Relaxed structures from a DFT study of the etch step (*Ge)2Ge(OH)2 + H2O(g) → (*Ge)Ge(OH)3 + *GeH (H2O breaking the Ge-Ge back bond; once the site has reacted with 1 H2O) on Ge(100)-(2×1), with one H on each dimer atom

They can include metastable forms, forms that only their symmetry keeps from distorting, and reference structures, such as a clean host or a free molecule. Many lattices were held, and may come from another functional. Learned potentials proposed many of the starting structures, and made any amorphous part.

A slab (56 Ge, 28 H and 3 O atoms), relaxed in r2SCAN+rVV10 with the first 32 atoms held:
87
Lattice="11.3135 0 0 0 11.3135 0 0 0 25" pbc="T T F"
H 3.677 0.849 6.007
H 9.331 0.846 6
H 4.808 1.98 6.007
H 10.467 1.982 6
H 0.846 3.674 6
H 6.505 3.677 6.007
H 1.982 4.811 6
H 7.637 4.808 6.007
H 3.674 6.503 6
H 9.334 6.505 6.007
H 4.811 7.639 6
H 10.465 7.637 6.007
H 0.849 9.334 6.007
H 6.503 9.331 6
H 1.98 10.465 6.007
H 7.639 10.467 6
Ge 2.828 0 6.937
Ge 8.485 0 6.937
Ge 0 2.828 6.937
Ge 5.657 2.828 6.937
Ge 2.828 5.657 6.937
Ge 8.485 5.657 6.937
Ge 0 8.485 6.937
Ge 5.657 8.485 6.937
Ge 1.414 1.414 8.352
Ge 7.071 1.414 8.352
Ge 4.243 4.243 8.352
Ge 9.899 4.243 8.352
Ge 1.414 7.071 8.352
Ge 7.071 7.071 8.352
Ge 4.243 9.899 8.352
Ge 9.899 9.899 8.352
Ge 5.668 0 9.759
Ge 11.294 0.021 9.762
Ge 2.826 2.845 9.769
Ge 8.515 2.798 9.763
Ge 0.011 5.638 9.762
Ge 5.626 5.684 9.764
Ge 2.85 8.46 9.764
Ge 8.47 8.485 9.762
Ge 4.271 1.44 11.143
Ge 7.069 4.24 11.082
Ge 9.888 7.048 11.131
Ge 1.416 9.899 11.095
Ge 1.425 4.251 11.227
Ge 7.061 9.894 11.204
Ge 9.911 1.415 11.266
Ge 4.225 7.06 11.272
Ge 2.83 0.006 12.466
Ge 5.698 2.878 12.53
Ge 8.456 5.608 12.503
Ge 0.006 8.476 12.468
Ge 0.044 2.849 12.698
Ge 2.791 5.648 12.737
Ge 5.645 8.516 12.678
Ge 8.47 11.275 12.667
Ge 1.504 1.346 14.024
Ge 7.01 1.427 14.002
Ge 9.863 4.302 14.026
Ge 7.157 7.063 13.97
Ge 9.974 9.829 13.994
Ge 4.15 9.967 14.017
Ge 4.257 4.147 14.057
Ge 1.312 7.146 14.058
Ge 5.134 0.5 15.28
Ge 3.365 2.264 15.332
Ge 8.641 2.647 15.338
Ge 5.649 5.717 15.334
Ge 10.741 6.206 15.302
Ge 8.998 7.988 15.27
Ge 2.276 9.029 15.288
Ge 0.516 10.796 15.258
H 9.693 1.615 15.806
O 4.467 6.919 16.024
O 2.361 5.256 16.462
H 3.064 5.938 16.459
H 5.543 0.105 16.72
H 8.058 3.199 16.665
H 8.582 8.373 16.708
H 0.128 11.17 16.709
H 3.009 2.587 16.793
H 7.005 4.519 16.835
H 11.008 5.856 16.784
H 4.859 7.313 16.815
H 2.598 8.73 16.77
O 6.32 5.196 16.909
H 1.806 5.459 17.222

A slab (56 Ge, 28 H and 3 O atoms), relaxed in r2SCAN+rVV10 with the first 32 atoms held:
87
Lattice="11.3135 0 0 0 11.3135 0 0 0 25" pbc="T T F"
H 3.677 0.849 6.007
H 9.331 0.846 6
H 4.808 1.98 6.007
H 10.467 1.982 6
H 0.846 3.674 6
H 6.505 3.677 6.007
H 1.982 4.811 6
H 7.637 4.808 6.007
H 3.674 6.503 6
H 9.334 6.505 6.007
H 4.811 7.639 6
H 10.465 7.637 6.007
H 0.849 9.334 6.007
H 6.503 9.331 6
H 1.98 10.465 6.007
H 7.639 10.467 6
Ge 2.828 0 6.937
Ge 8.485 0 6.937
Ge 0 2.828 6.937
Ge 5.657 2.828 6.937
Ge 2.828 5.657 6.937
Ge 8.485 5.657 6.937
Ge 0 8.485 6.937
Ge 5.657 8.485 6.937
Ge 1.414 1.414 8.352
Ge 7.071 1.414 8.352
Ge 4.243 4.243 8.352
Ge 9.899 4.243 8.352
Ge 1.414 7.071 8.352
Ge 7.071 7.071 8.352
Ge 4.243 9.899 8.352
Ge 9.899 9.899 8.352
Ge 11.293 0.02 9.762
Ge 2.827 2.845 9.765
Ge 8.515 2.798 9.764
Ge 0.006 5.641 9.76
Ge 5.629 5.685 9.765
Ge 2.852 8.463 9.766
Ge 8.468 8.487 9.765
Ge 5.671 11.308 9.759
Ge 4.268 1.434 11.136
Ge 7.072 4.241 11.084
Ge 9.881 7.045 11.136
Ge 1.417 9.901 11.096
Ge 1.42 4.25 11.215
Ge 7.062 9.894 11.215
Ge 9.905 1.409 11.268
Ge 4.24 7.073 11.274
Ge 2.836 0.003 12.469
Ge 5.702 2.864 12.518
Ge 8.448 5.611 12.518
Ge 0.002 8.479 12.465
Ge 0.042 2.845 12.686
Ge 2.794 5.652 12.704
Ge 5.659 8.521 12.707
Ge 8.469 11.272 12.685
Ge 1.495 1.341 14.014
Ge 7.012 1.438 14.018
Ge 4.261 4.153 14.013
Ge 9.876 4.305 14.018
Ge 7.165 7.057 14.011
Ge 1.339 7.16 14.033
Ge 9.977 9.821 14.007
Ge 4.155 9.98 14.036
Ge 5.126 0.526 15.298
Ge 3.349 2.289 15.304
Ge 5.552 5.772 15.318
Ge 10.794 6.188 15.297
Ge 9.033 7.966 15.299
Ge 2.292 9.026 15.298
Ge 0.522 10.792 15.26
Ge 8.621 2.695 15.351
H 9.637 1.676 15.917
O 4.406 7.023 15.871
H 7.991 3.326 16.621
H 5.511 0.154 16.749
H 11.164 5.804 16.748
H 3.998 6.725 16.713
H 8.635 8.344 16.744
H 0.121 11.186 16.702
H 2.977 2.682 16.751
H 2.581 8.73 16.783
H 6.705 4.404 16.869
O 6.092 5.15 16.936
H 4.646 5.374 18.07
O 3.758 5.741 18.246
H 3.847 6.247 19.059

A slab (56 Ge, 28 H and 3 O atoms), relaxed in r2SCAN+rVV10 with the first 32 atoms held:
87
Lattice="11.3135 0 0 0 11.3135 0 0 0 25" pbc="T T F"
H 3.677 0.849 6.007
H 9.331 0.846 6
H 4.808 1.98 6.007
H 10.467 1.982 6
H 0.846 3.674 6
H 6.505 3.677 6.007
H 1.982 4.811 6
H 7.637 4.808 6.007
H 3.674 6.503 6
H 9.334 6.505 6.007
H 4.811 7.639 6
H 10.465 7.637 6.007
H 0.849 9.334 6.007
H 6.503 9.331 6
H 1.98 10.465 6.007
H 7.639 10.467 6
Ge 2.828 0 6.937
Ge 8.485 0 6.937
Ge 0 2.828 6.937
Ge 5.657 2.828 6.937
Ge 2.828 5.657 6.937
Ge 8.485 5.657 6.937
Ge 0 8.485 6.937
Ge 5.657 8.485 6.937
Ge 1.414 1.414 8.352
Ge 7.071 1.414 8.352
Ge 4.243 4.243 8.352
Ge 9.899 4.243 8.352
Ge 1.414 7.071 8.352
Ge 7.071 7.071 8.352
Ge 4.243 9.899 8.352
Ge 9.899 9.899 8.352
Ge 11.293 0.021 9.763
Ge 2.828 2.844 9.765
Ge 8.515 2.797 9.764
Ge 0.007 5.641 9.758
Ge 5.629 5.685 9.765
Ge 2.852 8.462 9.766
Ge 8.468 8.487 9.765
Ge 5.67 11.31 9.759
Ge 4.269 1.435 11.138
Ge 7.069 4.239 11.083
Ge 9.883 7.045 11.133
Ge 1.417 9.902 11.096
Ge 1.417 4.248 11.212
Ge 7.062 9.896 11.213
Ge 9.904 1.408 11.27
Ge 4.24 7.073 11.274
Ge 2.838 0.002 12.469
Ge 5.702 2.865 12.522
Ge 8.457 5.603 12.51
Ge 0.001 8.48 12.464
Ge 0.041 2.845 12.686
Ge 2.791 5.65 12.7
Ge 5.656 8.527 12.703
Ge 8.459 11.279 12.688
Ge 1.499 1.344 14.011
Ge 7.017 1.452 14.03
Ge 4.252 4.153 14.011
Ge 9.867 4.291 14.021
Ge 7.175 7.06 13.989
Ge 1.341 7.161 14.027
Ge 9.978 9.829 14.003
Ge 4.158 9.983 14.038
Ge 5.131 0.529 15.299
Ge 3.351 2.288 15.31
Ge 5.56 5.772 15.276
Ge 10.797 6.178 15.283
Ge 9.043 7.963 15.285
Ge 2.293 9.027 15.294
Ge 0.526 10.794 15.258
Ge 8.632 2.685 15.378
H 9.682 1.642 15.829
O 4.446 7.053 15.858
H 3.957 6.697 16.628
H 8.029 3.289 16.656
H 11.159 5.807 16.741
H 8.637 8.326 16.734
H 0.126 11.183 16.702
H 5.508 0.154 16.751
H 2.972 2.679 16.754
O 6.106 4.974 16.823
H 2.58 8.723 16.779
H 6.928 5.357 17.15
H 4.555 5.145 17.885
O 3.63 5.438 17.991
H 3.538 5.701 18.91

A slab (56 Ge, 28 H and 3 O atoms), relaxed in r2SCAN+rVV10 with the first 32 atoms held:
87
Lattice="11.3135 0 0 0 11.3135 0 0 0 25" pbc="T T F"
H 3.677 0.849 6.007
H 9.331 0.846 6
H 4.808 1.98 6.007
H 10.467 1.982 6
H 0.846 3.674 6
H 6.505 3.677 6.007
H 1.982 4.811 6
H 7.637 4.808 6.007
H 3.674 6.503 6
H 9.334 6.505 6.007
H 4.811 7.639 6
H 10.465 7.637 6.007
H 0.849 9.334 6.007
H 6.503 9.331 6
H 1.98 10.465 6.007
H 7.639 10.467 6
Ge 2.828 0 6.937
Ge 8.485 0 6.937
Ge 0 2.828 6.937
Ge 5.657 2.828 6.937
Ge 2.828 5.657 6.937
Ge 8.485 5.657 6.937
Ge 0 8.485 6.937
Ge 5.657 8.485 6.937
Ge 1.414 1.414 8.352
Ge 7.071 1.414 8.352
Ge 4.243 4.243 8.352
Ge 9.899 4.243 8.352
Ge 1.414 7.071 8.352
Ge 7.071 7.071 8.352
Ge 4.243 9.899 8.352
Ge 9.899 9.899 8.352
Ge 11.292 0.02 9.762
Ge 2.829 2.843 9.763
Ge 8.516 2.798 9.764
Ge 0.001 5.644 9.761
Ge 5.632 5.686 9.764
Ge 2.854 8.462 9.764
Ge 8.469 8.486 9.768
Ge 5.674 11.302 9.76
Ge 4.266 1.425 11.131
Ge 7.075 4.245 11.084
Ge 9.871 7.04 11.145
Ge 1.416 9.898 11.091
Ge 1.42 4.251 11.208
Ge 7.064 9.891 11.223
Ge 9.9 1.405 11.267
Ge 4.253 7.085 11.272
Ge 5.708 2.854 12.503
Ge 8.43 5.619 12.538
Ge 11.311 8.481 12.46
Ge 2.835 11.31 12.469
Ge 0.037 2.844 12.673
Ge 2.801 5.664 12.683
Ge 5.661 8.529 12.73
Ge 8.46 11.274 12.695
Ge 1.484 1.341 13.997
Ge 7 1.443 14.03
Ge 4.251 4.144 13.973
Ge 9.878 4.299 14.009
Ge 1.349 7.166 14.017
Ge 9.972 9.817 14.01
Ge 7.149 7.062 14.059
Ge 4.163 10.002 14.056
Ge 5.114 0.552 15.326
Ge 3.334 2.299 15.277
Ge 8.649 2.671 15.344
Ge 5.577 5.672 15.332
Ge 10.815 6.175 15.278
Ge 9.057 7.948 15.306
Ge 2.283 9.037 15.292
Ge 0.517 10.797 15.258
H 9.68 1.628 15.832
O 4.36 6.847 16.002
H 5.335 8.244 16.526
O 5.982 8.971 16.628
H 2.94 2.729 16.709
H 8.08 3.264 16.659
H 11.193 5.789 16.729
H 0.128 11.187 16.703
H 5.471 0.262 16.792
H 6.782 4.339 16.848
H 3.932 6.447 16.771
H 8.754 8.315 16.776
H 2.577 8.718 16.773
O 6.135 5.055 16.918
H 6.618 8.64 17.271

A slab (56 Ge, 28 H and 3 O atoms), relaxed in r2SCAN+rVV10 with the first 32 atoms held:
87
Lattice="11.3135 0 0 0 11.3135 0 0 0 25" pbc="T T F"
H 3.677 0.849 6.007
H 9.331 0.846 6
H 4.808 1.98 6.007
H 10.467 1.982 6
H 0.846 3.674 6
H 6.505 3.677 6.007
H 1.982 4.811 6
H 7.637 4.808 6.007
H 3.674 6.503 6
H 9.334 6.505 6.007
H 4.811 7.639 6
H 10.465 7.637 6.007
H 0.849 9.334 6.007
H 6.503 9.331 6
H 1.98 10.465 6.007
H 7.639 10.467 6
Ge 2.828 0 6.937
Ge 8.485 0 6.937
Ge 0 2.828 6.937
Ge 5.657 2.828 6.937
Ge 2.828 5.657 6.937
Ge 8.485 5.657 6.937
Ge 0 8.485 6.937
Ge 5.657 8.485 6.937
Ge 1.414 1.414 8.352
Ge 7.071 1.414 8.352
Ge 4.243 4.243 8.352
Ge 9.899 4.243 8.352
Ge 1.414 7.071 8.352
Ge 7.071 7.071 8.352
Ge 4.243 9.899 8.352
Ge 9.899 9.899 8.352
Ge 5.669 0 9.76
Ge 11.293 0.021 9.762
Ge 2.827 2.846 9.768
Ge 8.515 2.798 9.764
Ge 0.012 5.639 9.76
Ge 5.627 5.683 9.765
Ge 2.85 8.46 9.764
Ge 8.471 8.484 9.763
Ge 4.272 1.442 11.142
Ge 7.069 4.239 11.084
Ge 9.888 7.045 11.13
Ge 1.414 9.897 11.093
Ge 1.424 4.251 11.225
Ge 7.062 9.893 11.206
Ge 9.909 1.413 11.267
Ge 4.229 7.063 11.272
Ge 2.833 0.004 12.459
Ge 5.697 2.879 12.535
Ge 8.461 5.605 12.503
Ge 0.003 8.475 12.468
Ge 0.041 2.851 12.694
Ge 2.788 5.653 12.731
Ge 5.651 8.513 12.683
Ge 8.471 11.273 12.671
Ge 1.502 1.343 14.012
Ge 7.015 1.431 14.005
Ge 9.872 4.309 14.03
Ge 7.171 7.062 13.971
Ge 9.973 9.826 13.996
Ge 4.151 9.967 14.014
Ge 4.254 4.159 14.057
Ge 1.312 7.151 14.056
Ge 5.138 0.5 15.276
Ge 3.367 2.259 15.313
Ge 8.641 2.66 15.34
Ge 5.642 5.732 15.325
Ge 10.761 6.199 15.323
Ge 9.014 7.978 15.275
Ge 2.279 9.032 15.287
Ge 0.518 10.797 15.253
H 9.682 1.628 15.832
O 4.45 6.944 15.976
H 3.07 5.97 16.496
O 2.351 5.31 16.57
H 5.525 0.115 16.725
H 8.044 3.23 16.652
H 4.852 7.43 16.708
H 8.583 8.37 16.708
H 0.127 11.181 16.7
H 3.004 2.556 16.783
H 11.046 5.843 16.791
H 2.601 8.74 16.769
H 6.975 4.546 16.852
O 6.26 5.194 16.917
H 2.568 4.793 17.352
